orthorhombic NbReMo2Se8 (Pmm2), (010) plane strained biaxially by +3% / r2SCAN+rVV10 (remark: without LO-TO splitting) / highest phonon wavenumber at q = 0 (without LO–TO splitting) 312 cm^-1